Computed values

At the r2SCAN+U level, MgVAs$_2$O$_7$ (space group P2$_1$/c, monoclinic) shows a calculated VBM–CBM gap of 2.15 eV.

According to r2SCAN+rVV10, Sr$_2$ZnSbAs (space group P2$_1$/m, monoclinic) has a calculated VBM–CBM gap of 0.62 eV.

At the HSE06 level, Sr4Ti3TaO12 (space group Im-3m) shows a calculated VBM–CBM gap of 0.00 eV.

At the r2SCAN level, Na2HfSeS2 (space group C2/m) shows a calculated VBM–CBM gap of 2.31 eV.

At the HSE06 level, Ag$_2$HgCl$_4$ (space group I$\bar{4}$2m, tetragonal) shows a calculated VBM–CBM gap of 2.54 eV.

According to HSE06, tetragonal scheelite bismuth vanadate has a calculated VBM–CBM gap of 3.29 eV.

At the HSE06 level, C$_{24}$H$_{20}$Cl$_2$N$_4$ (space group P$\bar{1}$, triclinic) shows a calculated VBM–CBM gap of 3.21 eV.

According to HSE06, AgHg$_2$GaSe$_4$ (space group I$\bar{4}$2m, tetragonal) has a calculated VBM–CBM gap of 0.60 eV.

At the r2SCAN+U level, MoO(SO$_4$) (space group P$\bar{1}$, triclinic) shows a calculated VBM–CBM gap of 1.58 eV.

According to HSE06, CrSbTe (space group P213) has a calculated VBM–CBM gap of 0.76 eV.

According to HSE06, Tl$_2$PuBr$_2$Cl$_4$ (space group C2/m, monoclinic) has a calculated VBM–CBM gap of 2.15 eV.

At the HSE06 level, Ca3Cr2O7 (space group I4/mmm) shows a calculated VBM–CBM gap of 2.31 eV.

According to HSE06, C$_{20}$H$_{30}$Se (space group C2, monoclinic) has a calculated VBM–CBM gap of 4.77 eV.

According to HSE06, Cu$_3$Te$_2$S (space group Cmcm, orthorhombic) has a calculated VBM–CBM gap of 0.00 eV.

At the r2SCAN+U level, PbCu$_4$(SeO$_3$)$_4$Br$_2$ (space group C2/c, monoclinic) shows a calculated VBM–CBM gap of 1.42 eV.

At the HSE06 level, SiPF (space group P3m1, trigonal) shows a calculated VBM–CBM gap of 3.36 eV.